compound  symmetry  case  functional  remark  result
gas-phase dissociative electron attachment e⁻ + GeCl4(NMe3) → GeCl4⁻ + NMe3  -  -  PBE0-D3(BJ)//ωB97X-D3(BJ)  not checked against measurements  Eth (thermochemical, 0 K) -1.74 eV
hexagonal GaN  P6_3mc, no. 186  recoiling Ga atom, wurtzite, PKA bonded to 4 N, 192-atom supercell at 0 K, launched away from a bonded neighbor about 3° off that bond axis, 67° from the direction to a bonded neighbor, 72° from the c axis, impact parameter 1.3 Å with the Ga atom 4.3 Å ahead, single trajectory at a PKA energy of 24.8 eV  HSE06 on r2SCAN geometries  not checked against measurements  excess energy of the relaxed damaged cell over the undamaged cell 11.72 eV
dissociative ionization of gaseous YCl by electron impact to give Y + Cl⁺ + 2 e⁻  -  -  r2SCAN-D4//ωB97X-D3(BJ)  not checked against measurements; an atom's spin-orbit lowering may be too small  Eth (thermochemical, 0 K) 18.01 eV
fifth transition state in the aqueous cleavage of the Si-N bond of Si(NH2)2F-NHSiH3 (a cluster model of silicon nitride) by NH2OH (by its O)  -  3 further explicit waters, etchant at 1 mol/L, associative path; at this point: Si-O forms  ωB97M-V/SMD//B3LYP-D4  -  Wiberg bond order (WBO) of the silicon–nitrogen bond to the leaving group 0.73; IAO atomic charge at the Si centre 1.84 e; leaving N atom charge (IAO) -1.21 e; Wiberg index of the developing Si···O bond 0.07